| Crystal | Symmetry | System | Functional | Result | measured |
|---|---|---|---|---|---|
| tantalum titanium carbide TaTi2C | Cmmm | in the HfTi2C lattice | WC | DOS near E_F (about ±0.2 eV) 0.749 states/eV per atom; mean Fermi speed 2.555 10⁵ m/s | - |
| zirconium titanium vanadium sulfide ZrTiVS6 | Cm | - | rVV10 | DOS near E_F (about ±0.2 eV) 0.465 states/eV per atom; electron spin polarization in an energy window around E_F 90.02 %; highest spin moment of any atom 0.924 μ_B | - |
| palladium iron chloride PdFeCl4 | I-4 | 90° spin spiral | WC | calculated band gap 0.00 eV | - |
| Ti-Ru-Rh compound Ti3RuRh2 | P4/mmm | - | r²SCAN | DOS near E_F (about ±0.2 eV) 0.964 states/eV per atom | - |
| Ru-Cu-Al compound RuCu3Al8 | C222 | - | LAK | calculated band gap 0.00 eV | - |
| Al8SiCN4S2 | Amm2 | - | BLYP | DOS near E_F (about ±0.4 eV) 0.115 states/eV per atom | - |
| CdMnSSe | Pmm2 | collinear AFM, moments changing sign from one (010) plane to the next | revPBE0 | highest spin moment of any atom 4.422 μ_B | - |
| AlNi | C2/m | +3% biaxial strain in the (001) plane | r²SCAN | a 11.87 Å; b-axis lattice constant 4.068 Å; c-axis length 6.569 Å; ρ 5.410 g cm⁻³; mean NN distance 2.405 Å; shortest bond length from Ni to its first coordination sphere 2.378 Å | unstrained AlNi (Pm-3m): density = 5.869 g/cm³ |
| Mg2Cd2S3Se | Cmm2 | - | HSE | calculated minimum direct band gap 2.865 eV; harmonic mean of the directional hole effective masses 0.523 m0 | - |
| lithium yttrium ruthenium oxide LiY2RuO6 | C2/m | at a pressure of 20 GPa | GGA-PBEsol | magnetization M 0.30 μB per atom | - |
| C8H4N2 | P21/c | at a pressure of 4.5 GPa | GW (G0W0@r2SCAN) | calculated minimum direct band gap 4.840 eV | - |
| Ir-Rh-Al-Cd compound Ir2Rh4Al3Cd3 | Pmmm | in the Ir2Rh4Al3Ga3 lattice | DFT-LDA | DOS near E_F (about ±0.4 eV) 0.346 states/eV per atom | - |
| Cd3ZnSe4 | R3m | - | BEEF-vdW | volume per atom 28.9 A^3/atom | - |
| Ni-Pd-Sn compound Ni2Pd2Sn3 | Amm2 | in the Ni2Cu2Sn3 lattice | GGA-PBEsol | DOS near E_F (about ±0.2 eV) 0.544 states/eV per atom; G_H 32.61 GPa; Young's modulus E in the Hill approximation 91.26 GPa; VRH Poisson's ratio 0.399; polycrystalline longitudinal elastic wave velocity v_l 4.442 km/s; transverse sound velocity v_t of the polycrystalline aggregate 1.820 km/s | - |
| HgZn4S3Se2 | Imm2 | -2.4% biaxial strain in the (100) plane | GGA-PBEsol | calculated band gap 0.93 eV | - |
| lithium lutetium rhodium antimonide LiLuRhSb | F-43m | - | r2SCAN+SOC | harmonic mean of the directional hole effective masses 0.244 m0 | - |
| USSe | Pnma | uniaxially strained by +1.5% along [100] | r²SCAN | DOS near E_F (about ±0.4 eV) 0.491 states/eV per atom; electron spin polarization in an energy window around E_F 95.27 %; highest spin moment of any atom 1.927 μ_B | - |
| HfSn2S2Se4 | Cm | uniaxially strained by +0.8% along [010] | HSE06+D3 | volume per atom 25.7 A^3/atom | - |
| Ir-Co-Ni-Al compound IrCoNi2Al4 | Fmmm | - | PET-OMat-S (machine-learned potential) | volume per atom 12.5 A^3/atom | - |
| ScIn2BN4 | R3m | - | HSE | calculated band gap 1.53 eV | - |
| PtNi3Si2 | P-6m2 | - | vdW-DF | calculated band gap 0.00 eV | - |
| Sn2GeSi5 | Amm2 | - | PET-MAD-S 1.6 (machine-learned potential) | volume per atom 23.9 A^3/atom | - |
| nickel(II) orthosilicate spinel | - | +3% (001) biaxial strain | PBEsol+SOC | magnetization M 0.57 μB per atom | - |
| 1:2 ordered perovskite barium magnesium tantalate | - | - | HISS | calculated band gap 5.74 eV | - |